[AM05] Ca₆Zn₅Sn (Immm): E_form = -0.21 eV/atom
[r2SCAN] Sc₂HfPd₃Ge₃ (Amm2): E_form = -0.94 eV/atom
[HSE06] InGaAlN₂P (C2) (remark: doubtful: it includes the strain energy of another functional's geometry): E_form = -0.37 eV/atom
[HSE06] Pb₂SeTe (Imma) (remark: doubtful: it includes the strain energy of another functional's geometry): E_form = -0.52 eV/atom
[PBEsol] TiV₅Co₅Ir (Cm): E_form = -0.18 eV/atom
[r2SCAN+D3(BJ)] Hf₂TaS₄Se₂ (C2/m), 2D form, 1-layer: E_form = -1.44 eV/atom
[HSE06] K2SbBr5 (C2) (remark: doubtful: it includes the strain energy of another functional's geometry): E_form = -1.31 eV/atom
[PET-MAD-S 1.6 (machine-learned potential)] TaRh₂Zn (I4/mmm): E_form = -0.67 eV/atom
[rMS-RPBEl] La4PtSeS2 (Imma) (remark: doubtful: it includes the strain energy of another functional's geometry): E_form = -1.79 eV/atom
[MACE-MPA-0+D3(BJ) (machine-learned potential)] Ca₂BiAsO₆ (Cmc2₁): E_form = -2.37 eV/atom
[PBEsol] In4Sn5 (C2/m): E_form = -0.01 eV/atom
[vdW-DF3-opt2] SrCa₂Te₃ (Immm): E_form = -1.77 eV/atom
[HSE06] ZrAuCu (P-6m2) (remark: doubtful: it includes the strain energy of another functional's geometry): E_form = -0.36 eV/atom
[PET-MAD-S 1.6+D3(BJ) (machine-learned potential)] Sr₃PSb (Pmmn): E_form = -1.30 eV/atom
[r2SCAN+SOC] YAgS₂ (P-42₁m): E_form = -1.59 eV/atom
[r2SCAN] Ti₃AuAl₂ (P4/mmm): E_form = -0.45 eV/atom